Calculated properties

Crystal & Case & Method & Remark & Arrhenius activation energy of the reaction from the adsorbed state (250 °C) [eV] & Log10 of the rate constant of the reaction from the adsorbed state in s⁻¹ (250 °C) & Log10 of the reverse rate constant in s⁻¹ (250 °C) & Log10 of the reaction probability per collision (250 °C) \\
\hline
OH-terminated amorphous HfO2 (6.7 OH nm⁻²) & reaction [C4H9S]* + HfCp(NMe2)3 → NMe2* + [C4H9S]Hf(C5H5)(NMe2)2 (HfCp(NMe2)3 = (cyclopentadienyl)tris(dimethylamido)hafnium) at a full inhibitor layer of butanethiol (bound by BuSH + OH* → C4H9S* + H2O; 3.3 per nm²), 1.19 nm² cell, gas at 10 Pa & transition-state theory on ωB97M-V//r2SCAN+rVV10 & not checked against measurements; from a constrained structure, not a true saddle; one patch of a glass that a learned potential made; with estimated vibrations & 1.20 & 0.2 & 5.4 & -10.3 \\